Simulation summary

formula	symmetry	case	method	remark	result
Na3CuFe2O6	C2/m	-	Meep, on r2SCAN+U with the gap of HSE06	-	extinction ratio of the wire-grid polariser at a wavelength of 248 nm 11.4 dB; TM transmittance of the wire-grid polarizer at 248 nm 60 %
tetragonal La2ZnSnBi3	P-4m2	gap: HSE06, wavelength: 248, period: 100, width: 30, height: 150	Meep, on PBEsol	-	extinction ratio of the wire-grid polariser at a wavelength of 248 nm 23.2 dB; TM transmittance of the wire-grid polarizer at 248 nm 51 %
orthorhombic Li2Mn2Si2O7	Ama2	-	Meep, on r2SCAN+U+rVV10 with the gap of HSE06	-	extinction ratio of the wire-grid polariser at a wavelength of 248 nm 0.2 dB; TM transmittance of the wire-grid polarizer at 248 nm 99 %
Sr2CuTeO6	I4/m	-	Meep, on r2SCAN+U with the gap of HSE06	-	extinction ratio of the wire-grid polariser at a wavelength of 248 nm 6.0 dB; TM transmittance of the wire-grid polarizer at 248 nm 77 %
hexagonal iron germanide	P6/mmm	-	Meep, on r2SCAN	-	extinction ratio of the wire-grid polariser at a wavelength of 248 nm 32.9 dB; TM transmittance of the wire-grid polarizer at 248 nm 47 %
Ag2CdGeTe3Se	Cm	gap: G0W0, wavelength: 248, period: 100, width: 30, height: 150	Meep, on r2SCAN+rVV10 with the gap of G0W0@r2SCAN	-	extinction ratio of the wire-grid polariser at a wavelength of 248 nm 36.1 dB; TM transmittance of the wire-grid polarizer at 248 nm 43 %
monoclinic Sr2GeTe2S2	P21/m	-	Meep, on r2SCAN+rVV10 with the gap of HSE06	-	extinction ratio of the wire-grid polariser at a wavelength of 248 nm 42.5 dB; TM transmittance of the wire-grid polarizer at 248 nm 38 %
gamma-iron oxyhydroxide	Cmcm	-	Meep, on r2SCAN+U with the gap of HSE06	-	extinction ratio of the wire-grid polariser at a wavelength of 248 nm 22.2 dB; TM transmittance of the wire-grid polarizer at 248 nm 51 %
tetragonal Mn2Al	I4/mmm	-	Meep, on r2SCAN	-	extinction ratio of the wire-grid polariser at a wavelength of 248 nm 25.1 dB; TM transmittance of the wire-grid polarizer at 248 nm 46 %
Mn3Fe3Ga2	Pmmm	gap: HSE06, wavelength: 248, period: 100, width: 30, height: 150	an index that was given by hand	with an index that was given by hand	extinction ratio of the wire-grid polariser at a wavelength of 248 nm 20.8 dB; TM transmittance of the wire-grid polarizer at 248 nm 44 %; optical constant n of the film at a wavelength of 248 nm 1.47; film extinction coefficient at 248 nm 2.04
orthorhombic TiWB2	Amm2	-	Meep, on r2SCAN	-	extinction ratio of the wire-grid polariser at a wavelength of 248 nm 36.6 dB; TM transmittance of the wire-grid polarizer at 248 nm 44 %
hexagonal Cs3Cr2Br9	P63/mmc	-	Meep, on r2SCAN with the gap of HSE06	-	extinction ratio of the wire-grid polariser at a wavelength of 248 nm 12.7 dB; TM transmittance of the wire-grid polarizer at 248 nm 62 %
trigonal InSb4Se7	P-3m1	-	Meep, on r2SCAN+rVV10	-	extinction ratio of the wire-grid polariser at a wavelength of 248 nm 18.4 dB; TM transmittance of the wire-grid polarizer at 248 nm 48 %
hexagonal Fe5Si3	P63/mcm	-	Meep, on r2SCAN	-	extinction ratio of the wire-grid polariser at a wavelength of 248 nm 40.0 dB; TM transmittance of the wire-grid polarizer at 248 nm 43 %
monoclinic Y2Fe2Si2C	C2/m	-	Meep, on r2SCAN	-	extinction ratio of the wire-grid polariser at a wavelength of 248 nm 31.5 dB; TM transmittance of the wire-grid polarizer at 248 nm 44 %
Heusler Co2FeGe	-	-	Meep, on r2SCAN	-	extinction ratio of the wire-grid polariser at a wavelength of 248 nm 29.6 dB; TM transmittance of the wire-grid polarizer at 248 nm 44 %
hexagonal U2Ir3Ga	P63/mmc	-	Meep, on r2SCAN	-	extinction ratio of the wire-grid polariser at a wavelength of 248 nm 29.4 dB; TM transmittance of the wire-grid polarizer at 248 nm 48 %
hexagonal Ba3Fe2TeO9	P63mc	-	Meep, on r2SCAN+U with the gap of HSE06	-	extinction ratio of the wire-grid polariser at a wavelength of 248 nm 17.3 dB; TM transmittance of the wire-grid polarizer at 248 nm 57 %
pilsenite (Bi4Te3)	R-3m	gap: HSE06, wavelength: 248, period: 100, width: 30, height: 150	Meep, on r2SCAN	-	extinction ratio of the wire-grid polariser at a wavelength of 248 nm 9.5 dB; TM transmittance of the wire-grid polarizer at 248 nm 37 %
AcHg2O	P21/m	-	Meep, on r2SCAN	-	extinction ratio of the wire-grid polariser at a wavelength of 248 nm 10.2 dB; TM transmittance of the wire-grid polarizer at 248 nm 34 %
CaCuO2	P4/mmm	gap: G0W0, wavelength: 248, period: 100, width: 30, height: 150	Meep, on r2SCAN with the gap of VASP's G0W0@r2SCAN	-	extinction ratio of the wire-grid polariser at a wavelength of 248 nm 9.6 dB; TM transmittance of the wire-grid polarizer at 248 nm 59 %
tetragonal lithium chromium titanate	P4322	-	Meep, on r2SCAN+U with the gap of HSE06	-	extinction ratio of the wire-grid polariser at a wavelength of 248 nm 3.1 dB; TM transmittance of the wire-grid polarizer at 248 nm 89 %
Pr3Mg2Ga9	Immm	-	Meep, on r2SCAN	-	extinction ratio of the wire-grid polariser at a wavelength of 248 nm 23.1 dB; TM transmittance of the wire-grid polarizer at 248 nm 54 %
cubic BiCu3Ni4O12	Im-3	-	Meep, on r2SCAN	-	extinction ratio of the wire-grid polariser at a wavelength of 248 nm 13.4 dB; TM transmittance of the wire-grid polarizer at 248 nm 45 %